formula; system; functional; remark; result
SiMe3(NMe2) adsorbed on Si(100)-(2×1), with one Br on each dimer atom; associative (non-dissociative) adsorption at 0.85 nm⁻²; HSE06-D3//r2SCAN+rVV10; not checked against measurements; adsorption energy (negative if bound) -0.59 eV
MgCp2 adsorbed on bare RuAl(110); coverage 1.00 per nm², intact; r2SCAN+rVV10; "this method missed its lab check; partly dissociated, with a bond stretched by over 18%; at best metastable, as a reacted form is lower in r2SCAN+rVV10"; adsorption energy (negative if bound) -2.15 eV
SiI4(ads) on CoSi2(110) with Co/Si termination; -; RPBE//rev-vdW-DF2; the same calculation in rev-vdW-DF2 missed its lab check; "adsorption energy (negative if bound) 0.11 eV; formation energy (against HI(g), SiH4(g) and H2(g)) -2.21 eV"
freestanding monolayer h-BN with adsorbed RuO4; associative (non-dissociative) adsorption at 0.74 nm⁻²; r2SCAN+rVV10; not checked against measurements; adsorption energy (negative if bound) -0.36 eV
acetic acid adsorbed on hydroxylated α-Al2O3(1-102), with 4.1 terminal OH and 4.1 bridging OH per nm²; associative (non-dissociative) adsorption at 0.82 nm⁻²; rev-vdW-DF2//r2SCAN+rVV10; "not checked against measurements; a bond of the surface opens"; adsorption energy (negative if bound) -1.77 eV
Si2Cl6 adsorbed at 1.9 CH2CHCH2 nm⁻² precoverage on the Ni-terminated δ-Ni2Si(100) surface (axes b<a<c); supercell area of 1.05 nm²; r2SCAN+rVV10//rev-vdW-DF2; the same calculation in rev-vdW-DF2 missed its lab check on clean surfaces; "adsorption energy (negative if bound) -1.23 eV; change in adsorption energy from the clean surface (positive if weaker) 0.12 eV"
SiMe3(NMe2) adsorbed on α-cristobalite SiO2(101) with 4.9 NH2 per nm²; associative (non-dissociative) adsorption at 0.61 nm⁻²; ωB97M-V//r2SCAN+rVV10; "not checked against measurements; the surface is metastable, as it has a lower form"; adsorption energy (negative if bound) -0.68 eV
BCl3 adsorbed on Ge(111)-(1×1)-H with monolayer H termination of the top Ge atoms; associative (non-dissociative) adsorption at 0.80 nm⁻²; rev-vdW-DF2//r2SCAN+rVV10; not checked against measurements; adsorption energy (negative if bound) -0.24 eV
PH3 on MgO(111) after fluorination, bearing 13.1 bridging F per square nanometre; associative (non-dissociative) adsorption at 1.09 nm⁻²; r2SCAN+rVV10; not checked against measurements; adsorption energy (negative if bound) -0.14 eV
octafluorocyclobutane adsorbed on bare InP(110); coverage 0.68 per nm², intact; HSE06-D3//r2SCAN+rVV10; the same calculation in r2SCAN+rVV10 missed its lab check; adsorption energy (negative if bound) -0.38 eV
SiBr3N(CH3)2 adsorbed on Si/Ti-terminated C54-TiSi2(131) (axes a < b < c); -; optB88-vdW//rev-vdW-DF2; "the same calculation in rev-vdW-DF2 missed its lab check; some starts fell apart, so it may be short-lived"; "adsorption energy (negative if bound) -1.49 eV; formation energy (against CH4(g), NH3(g), SiH4(g), HBr(g) and H2(g)) -2.56 eV"
atomic Cl adsorbed on Ni/Si-terminated NiSi(111) precovered with 1.9 Me-amd per nm²; 1.54 nm² cell, Me-amd: N,N'-dimethylacetamidinate; rev-vdW-DF2; "this method missed its lab check on clean surfaces; the layer rearranges into a higher form than its reference, and a lower one may exist; the search may have missed a lower arrangement of the layer"; adsorption energy (negative if bound) -3.71 eV